Computed values

At the DFT-r2SCAN level, Sr2Ni5Ge4 in Fmmm, #69 shows a plasma energy ħω_p of 3.73 eV, a Fermi velocity v_F (rms) of 3.67 ×10⁵ m/s, a λ × ρ_0 of 13.8 ×10⁻¹⁶ Ω m², a minimum plasma frequency of 3.07 eV, a maximum Drude plasma frequency of 4.41 eV and a figure of merit ρλ along the optimal transport axis of 10.8 ×10⁻¹⁶ Ω m².
According to DFT-r2SCAN, Mg5Pd6Sb in Cmmm, #65 has a plasma energy ħω_p of 5.44 eV, a Fermi velocity v_F (rms) of 7.14 ×10⁵ m/s, a λ × ρ_0 of 12.5 ×10⁻¹⁶ Ω m², a minimum plasma frequency of 5.24 eV, a maximum Drude plasma frequency of 5.58 eV and a figure of merit ρλ along the optimal transport axis of 12.1 ×10⁻¹⁶ Ω m².
At the DFT-r2SCAN level, parkerite-type Ni3Bi2Se2 shows a plasma energy ħω_p of 3.57 eV, a Fermi velocity v_F (rms) of 5.50 ×10⁵ m/s, a λ × ρ_0 of 22.9 ×10⁻¹⁶ Ω m², a minimum plasma frequency of 3.06 eV, a maximum Drude plasma frequency of 3.95 eV and a figure of merit ρλ along the optimal transport axis of 18.2 ×10⁻¹⁶ Ω m².
According to DFT-r2SCAN, Ba2Au3GaGe4 in P-4m2 has a plasma energy ħω_p of 3.68 eV, a Fermi velocity v_F (rms) of 5.61 ×10⁵ m/s, a λ × ρ_0 of 22.1 ×10⁻¹⁶ Ω m², a minimum plasma frequency of 2.18 eV, a maximum Drude plasma frequency of 4.24 eV and a figure of merit ρλ along the optimal transport axis of 17.2 ×10⁻¹⁶ Ω m².
According to DFT-r2SCAN, ZrTaMn4 in R3m, #160 has a plasma energy ħω_p of 3.02 eV, a Fermi velocity v_F (rms) of 2.93 ×10⁵ m/s, a λ × ρ_0 of 16.8 ×10⁻¹⁶ Ω m², a minimum plasma frequency of 2.87 eV, a maximum Drude plasma frequency of 3.29 eV and a figure of merit ρλ along the optimal transport axis of 15.0 ×10⁻¹⁶ Ω m².
At the DFT-r2SCAN level, La2HgC2 in C2/c shows a plasma energy ħω_p of 2.23 eV, a Fermi velocity v_F (rms) of 3.61 ×10⁵ m/s, a λ × ρ_0 of 38.6 ×10⁻¹⁶ Ω m², a minimum plasma frequency of 2.06 eV, a maximum Drude plasma frequency of 2.36 eV and a figure of merit ρλ along the optimal transport axis of 37.2 ×10⁻¹⁶ Ω m².
According to DFT-r2SCAN, Ba2MgPtO6 in Fm-3m has a plasma energy ħω_p of 1.15 eV, a Fermi velocity v_F (rms) of 1.78 ×10⁵ m/s, a λ × ρ_0 of 74.5 ×10⁻¹⁶ Ω m² and a transport spin polarization of -100 %.
According to DFT-r2SCAN, YNiGe2 in Immm, #71 has a plasma energy ħω_p of 3.95 eV, a Fermi velocity v_F (rms) of 5.30 ×10⁵ m/s, a λ × ρ_0 of 17.9 ×10⁻¹⁶ Ω m², a minimum plasma frequency of 2.84 eV, a maximum Drude plasma frequency of 4.51 eV and a figure of merit ρλ along the optimal transport axis of 14.0 ×10⁻¹⁶ Ω m².
At the DFT-r2SCAN level, Sc4Co2Ir in R-3m shows a plasma energy ħω_p of 2.10 eV, a Fermi velocity v_F (rms) of 2.95 ×10⁵ m/s, a λ × ρ_0 of 36.0 ×10⁻¹⁶ Ω m², a minimum plasma frequency of 2.06 eV, a maximum Drude plasma frequency of 2.12 eV and a figure of merit ρλ along the optimal transport axis of 35.0 ×10⁻¹⁶ Ω m².
At the DFT-r2SCAN level, Ti4GaC3 in P63/mmc shows a plasma energy ħω_p of 3.13 eV, a Fermi velocity v_F (rms) of 4.58 ×10⁵ m/s, a λ × ρ_0 of 23.3 ×10⁻¹⁶ Ω m², a minimum plasma frequency of 1.64 eV, a maximum Drude plasma frequency of 3.66 eV and a figure of merit ρλ along the optimal transport axis of 17.2 ×10⁻¹⁶ Ω m².
At the DFT-r2SCAN level, CaAu4Al8Si in P4mm, #99 shows a plasma energy ħω_p of 4.73 eV, a Fermi velocity v_F (rms) of 7.57 ×10⁵ m/s, a λ × ρ_0 of 17.7 ×10⁻¹⁶ Ω m², a minimum plasma frequency of 3.02 eV, a maximum Drude plasma frequency of 5.39 eV and a figure of merit ρλ along the optimal transport axis of 14.1 ×10⁻¹⁶ Ω m².
According to DFT-r2SCAN, Pd2AgAu9 in P4/mmm has a plasma energy ħω_p of 7.03 eV, a Fermi velocity v_F (rms) of 9.90 ×10⁵ m/s, a λ × ρ_0 of 10.5 ×10⁻¹⁶ Ω m², a minimum plasma frequency of 6.92 eV, a maximum Drude plasma frequency of 7.26 eV and a figure of merit ρλ along the optimal transport axis of 9.86 ×10⁻¹⁶ Ω m².
At the DFT-r2SCAN level, HoPtGe in Pnma, #62 shows a plasma energy ħω_p of 4.05 eV, a Fermi velocity v_F (rms) of 5.60 ×10⁵ m/s, a λ × ρ_0 of 17.7 ×10⁻¹⁶ Ω m², a minimum plasma frequency of 3.46 eV, a maximum Drude plasma frequency of 4.94 eV and a figure of merit ρλ along the optimal transport axis of 11.8 ×10⁻¹⁶ Ω m².
According to DFT-r2SCAN, CaMg2Al in Cmcm, #63 has a plasma energy ħω_p of 4.13 eV, a Fermi velocity v_F (rms) of 5.92 ×10⁵ m/s, a λ × ρ_0 of 18.3 ×10⁻¹⁶ Ω m², a minimum plasma frequency of 3.89 eV, a maximum Drude plasma frequency of 4.39 eV and a figure of merit ρλ along the optimal transport axis of 17.4 ×10⁻¹⁶ Ω m².
According to DFT-r2SCAN, Sc4V2Al3C3 in C2/c has a plasma energy ħω_p of 2.61 eV, a Fermi velocity v_F (rms) of 2.75 ×10⁵ m/s, a λ × ρ_0 of 21.2 ×10⁻¹⁶ Ω m², a minimum plasma frequency of 1.46 eV, a maximum Drude plasma frequency of 3.13 eV and a figure of merit ρλ along the optimal transport axis of 15.0 ×10⁻¹⁶ Ω m².
At the r2SCAN+rVV10 level, Sr2InN in P21/m shows a plasma energy ħω_p of 3.24 eV, a Fermi velocity v_F (rms) of 6.78 ×10⁵ m/s, a λ × ρ_0 of 36.8 ×10⁻¹⁶ Ω m², a minimum plasma frequency of 0.34 eV, a maximum Drude plasma frequency of 4.40 eV and a figure of merit ρλ along the optimal transport axis of 20.9 ×10⁻¹⁶ Ω m².
At the DFT-r2SCAN level, NiCu3 in C2/m, #12 shows a plasma energy ħω_p of 6.21 eV, a Fermi velocity v_F (rms) of 5.83 ×10⁵ m/s, a λ × ρ_0 of 7.71 ×10⁻¹⁶ Ω m², a minimum plasma frequency of 5.97 eV, a maximum Drude plasma frequency of 6.40 eV and a figure of merit ρλ along the optimal transport axis of 6.86 ×10⁻¹⁶ Ω m².
At the DFT-r2SCAN level, La2Ni3GaSi4 in P-4m2, #115 shows a plasma energy ħω_p of 4.37 eV, a Fermi velocity v_F (rms) of 5.74 ×10⁵ m/s, a λ × ρ_0 of 15.3 ×10⁻¹⁶ Ω m², a minimum plasma frequency of 2.31 eV, a maximum Drude plasma frequency of 5.10 eV and a figure of merit ρλ along the optimal transport axis of 11.5 ×10⁻¹⁶ Ω m².
According to DFT-r2SCAN, Ta5Fe6Al in Immm, #71 has a plasma energy ħω_p of 2.57 eV, a Fermi velocity v_F (rms) of 2.35 ×10⁵ m/s, a λ × ρ_0 of 18.9 ×10⁻¹⁶ Ω m², a minimum plasma frequency of 2.33 eV, a maximum Drude plasma frequency of 2.68 eV and a figure of merit ρλ along the optimal transport axis of 17.4 ×10⁻¹⁶ Ω m².
At the DFT-r2SCAN level, ScCuB4 in Pbam, #55 shows a plasma energy ħω_p of 3.81 eV, a Fermi velocity v_F (rms) of 4.12 ×10⁵ m/s, a λ × ρ_0 of 15.5 ×10⁻¹⁶ Ω m², a minimum plasma frequency of 2.47 eV, a maximum Drude plasma frequency of 5.42 eV and a figure of merit ρλ along the optimal transport axis of 8.34 ×10⁻¹⁶ Ω m².
According to DFT-r2SCAN, MgZn2Ga3 in Cmmm, #65 has a plasma energy ħω_p of 9.64 eV, a Fermi velocity v_F (rms) of 14.1 ×10⁵ m/s, a λ × ρ_0 of 7.80 ×10⁻¹⁶ Ω m², a minimum plasma frequency of 9.33 eV, a maximum Drude plasma frequency of 9.85 eV and a figure of merit ρλ along the optimal transport axis of 7.42 ×10⁻¹⁶ Ω m².
At the DFT-r2SCAN level, Y4Rh9Ga5 in R-3m, #166 shows a plasma energy ħω_p of 3.13 eV, a Fermi velocity v_F (rms) of 3.53 ×10⁵ m/s, a λ × ρ_0 of 20.2 ×10⁻¹⁶ Ω m², a minimum plasma frequency of 2.13 eV, a maximum Drude plasma frequency of 4.50 eV and a figure of merit ρλ along the optimal transport axis of 11.5 ×10⁻¹⁶ Ω m².
At the r2SCAN+rVV10 level, CaYbAsBr in R3m, #160 shows a plasma energy ħω_p of 0.79 eV, a Fermi velocity v_F (rms) of 1.59 ×10⁵ m/s, a λ × ρ_0 of 221 ×10⁻¹⁶ Ω m², a minimum plasma frequency of 0.73 eV, a maximum Drude plasma frequency of 0.82 eV and a figure of merit ρλ along the optimal transport axis of 201 ×10⁻¹⁶ Ω m².
According to DFT-r2SCAN, Zr3Ga in Pm-3m, #221 has a plasma energy ħω_p of 4.05 eV, a Fermi velocity v_F (rms) of 4.59 ×10⁵ m/s and a λ × ρ_0 of 14.0 ×10⁻¹⁶ Ω m².
At the DFT-r2SCAN level, Y4AgS2 in Cmcm shows a plasma energy ħω_p of 2.15 eV, a Fermi velocity v_F (rms) of 3.02 ×10⁵ m/s, a λ × ρ_0 of 35.3 ×10⁻¹⁶ Ω m², a minimum plasma frequency of 1.61 eV, a maximum Drude plasma frequency of 2.92 eV and a figure of merit ρλ along the optimal transport axis of 22.2 ×10⁻¹⁶ Ω m².
At the DFT-r2SCAN level, Sr2Ag5In5 in Pmmm, #47 shows a plasma energy ħω_p of 5.27 eV, a Fermi velocity v_F (rms) of 8.44 ×10⁵ m/s, a λ × ρ_0 of 16.1 ×10⁻¹⁶ Ω m², a minimum plasma frequency of 4.66 eV, a maximum Drude plasma frequency of 5.70 eV and a figure of merit ρλ along the optimal transport axis of 14.0 ×10⁻¹⁶ Ω m².
According to DFT-r2SCAN, Zr2Zn3Ga3 in Pmmm, #47 has a plasma energy ħω_p of 5.20 eV, a Fermi velocity v_F (rms) of 8.38 ×10⁵ m/s, a λ × ρ_0 of 16.2 ×10⁻¹⁶ Ω m², a minimum plasma frequency of 4.75 eV, a maximum Drude plasma frequency of 5.42 eV and a figure of merit ρλ along the optimal transport axis of 14.4 ×10⁻¹⁶ Ω m².
At the DFT-r2SCAN level, Ba2Pt4CuIn3 in P-4m2 shows a plasma energy ħω_p of 4.18 eV, a Fermi velocity v_F (rms) of 5.69 ×10⁵ m/s, a λ × ρ_0 of 17.0 ×10⁻¹⁶ Ω m², a minimum plasma frequency of 2.86 eV, a maximum Drude plasma frequency of 4.71 eV and a figure of merit ρλ along the optimal transport axis of 13.7 ×10⁻¹⁶ Ω m².
According to DFT-r2SCAN, Th11Ru12C18 in I-43m has a plasma energy ħω_p of 1.84 eV, a Fermi velocity v_F (rms) of 2.33 ×10⁵ m/s and a λ × ρ_0 of 38.4 ×10⁻¹⁶ Ω m².
According to DFT-r2SCAN, La3RuAg in Pnma, #62 has a plasma energy ħω_p of 2.15 eV, a Fermi velocity v_F (rms) of 2.52 ×10⁵ m/s, a λ × ρ_0 of 28.6 ×10⁻¹⁶ Ω m², a minimum plasma frequency of 1.83 eV, a maximum Drude plasma frequency of 2.59 eV and a figure of merit ρλ along the optimal transport axis of 20.4 ×10⁻¹⁶ Ω m².
According to DFT-r2SCAN, Mg6GaBi in Amm2 has a plasma energy ħω_p of 5.65 eV, a Fermi velocity v_F (rms) of 9.37 ×10⁵ m/s, a λ × ρ_0 of 15.3 ×10⁻¹⁶ Ω m², a minimum plasma frequency of 5.17 eV, a maximum Drude plasma frequency of 5.90 eV and a figure of merit ρλ along the optimal transport axis of 14.2 ×10⁻¹⁶ Ω m².
At the DFT-r2SCAN level, LaScMgGa in F-43m shows a plasma energy ħω_p of 2.79 eV, a Fermi velocity v_F (rms) of 3.23 ×10⁵ m/s and a λ × ρ_0 of 22.0 ×10⁻¹⁶ Ω m².